Simulation summary

- LaCo4B [P6/mmm], spins ferromagnetic: TASK DOS within ~0.4 eV of EF 0.862 states/eV per atom, spin polarisation of the electronic states near the Fermi level -63.24 %, largest local magnetic moment (spin contribution) 1.929 μB
- CGeSi2 [Cmm2, orthorhombic]: AM05 DOS within ~0.4 eV of EF 0.064 states/eV per atom
- C3Te2 [Cmce], at 4 GPa: r²SCAN+D3(BJ) DOS within ~0.4 eV of EF 0.398 states/eV per atom
- O6Ru2V [P4_2/mnm, tetragonal]: MVS DOS within ~0.4 eV of EF 0.601 states/eV per atom
- CoCu5Pt6 [Immm, orthorhombic]: r2SCAN meta-GGA DOS within ~0.4 eV of EF 0.770 states/eV per atom, spin polarisation of the electronic states near the Fermi level -13.22 %, largest local magnetic moment (spin contribution) 2.246 μB
- Pt4S7Se3Ta [P3m1, trigonal]: r²SCAN+rVV10 DOS within ~0.4 eV of EF 0.219 states/eV per atom
- Se8TaW3 [Pmm2, orthorhombic]: DFT-LDA DOS within ~0.4 eV of EF 0.291 states/eV per atom
- Ag5Pt5Sn2 [Pmmm, orthorhombic]: DFT (PBEsol) DOS within ~0.4 eV of EF 0.453 states/eV per atom
- Ag3CoNi2Pt6 [Pm, monoclinic]: HSE06 hybrid DFT DOS within ~0.4 eV of EF 0.352 states/eV per atom, spin polarisation of the electronic states near the Fermi level -19.25 %, largest local magnetic moment (spin contribution) 2.502 μB
- Ta5Mo3 [P4/mmm]: HSE06 hybrid DFT DOS within ~0.4 eV of EF 0.781 states/eV per atom
- CuIr4Ni3 [P-1, triclinic]: TM DOS within ~0.4 eV of EF 1.286 states/eV per atom
- MgNi2Te3 [P6_322, hexagonal]: SCAN DOS within ~0.4 eV of EF 0.574 states/eV per atom
- ordered PtS0.75Se0.75Te0.5 [Cm, monoclinic]: r²SCAN+D3(BJ) DOS within ~0.4 eV of EF 0.282 states/eV per atom
- NbSSe [P3m1, trigonal]: DFT-LDA DOS within ~0.4 eV of EF 0.546 states/eV per atom
- Ba5Ga5Ge [P-6m2, hexagonal]: r2SCAN meta-GGA DOS within ~0.4 eV of EF 0.372 states/eV per atom
- Ti4CoAu8Al3 [P4/mmm], at 8 GPa: HLE17 DOS within ~0.4 eV of EF 0.616 states/eV per atom, spin polarisation of the electronic states near the Fermi level -2.22 %, largest local magnetic moment (spin contribution) 1.876 μB
- Fe6In2SbSn [P-6m2, hexagonal], ferromagnetic: r2SCAN meta-GGA DOS within ~0.4 eV of EF 0.653 states/eV per atom, spin polarisation of the electronic states near the Fermi level -59.81 %, largest local magnetic moment (spin contribution) 2.919 μB
- AlTi6W5 [Immm, orthorhombic]: r2SCAN meta-GGA DOS within ~0.4 eV of EF 1.074 states/eV per atom
- FeRu4CoAl6 [Amm2]: HSE06 hybrid DFT (remark: not the ground state) DOS within ~0.4 eV of EF 0.210 states/eV per atom, spin polarisation of the electronic states near the Fermi level -21.53 %, largest local magnetic moment (spin contribution) 3.215 μB
- D024 Pt3Ti, biaxially strained by +1% in the (0001) plane: r²SCAN-L (remark: doubtful: the average over energy may be far from the value at the Fermi level itself, and can even change the other way) DOS within ~0.4 eV of EF 0.585 states/eV per atom
- Ni2AgS4 [P2/m], at 3 GPa: r2SCAN meta-GGA DOS within ~0.4 eV of EF 0.337 states/eV per atom
- CrCuPt2 [P4/mmm, tetragonal]: DFT-LDA DOS within ~0.4 eV of EF 0.677 states/eV per atom, largest local magnetic moment (spin contribution) 2.019 μB
- ordered CGe0.25Si1.75 [P3m1, trigonal]: optPBE-vdW DOS within ~0.4 eV of EF 0.180 states/eV per atom
- RhNiCu2Al4 [Imma]: HSE06 hybrid DFT DOS within ~0.4 eV of EF 0.238 states/eV per atom
- Zr2PdPtGe2 [Pmc21]: rev-vdW-DF2 DOS within ~0.4 eV of EF 0.299 states/eV per atom
- triclinic cupric tungstate, uniaxial [001] strain of +2%: SOGGA DOS within ~0.4 eV of EF 0.368 states/eV per atom, strain energy 0.768 meV atom⁻¹, stress along the uniaxial loading direction (positive for tension) 1.463 GPa
- Bi2Ge3Se6 [R3m, rhombohedral], at a pressure of 1.5 GPa: rev-vdW-DF2 DOS within ~0.4 eV of EF 0.217 states/eV per atom
- Cu2Mg3P4Zn2 [P-3m1, trigonal], -2.4% strain along [11-20], no Poisson relaxation: AM05 DOS within ~0.4 eV of EF 0.070 states/eV per atom
- FeRu6W [P4/mmm, tetragonal]: r2SCAN meta-GGA (remark: not the ground state) DOS within ~0.4 eV of EF 1.102 states/eV per atom, isotropic shear modulus μ (Hill approximation) 146.0 GPa, Young's modulus (Voigt–Reuss–Hill average) 376.9 GPa, largest local magnetic moment (spin contribution) 2.942 μB, ν_VRH 0.291, longitudinal sound velocity vl (polycrystalline) 6.214 km s⁻¹
- CMoW [Pca2_1, orthorhombic], +1.6% strain along [001], no Poisson relaxation: vdW-DF2 DOS within ~0.4 eV of EF 0.554 states/eV per atom
- Ag2AsF8 [C2/m, monoclinic]: HSE06+D3(BJ) DOS within ~0.4 eV of EF 0.171 states/eV per atom
- P2Pt10SnTi [I4/mmm, tetragonal]: HSE06 hybrid DFT DOS within ~0.4 eV of EF 0.345 states/eV per atom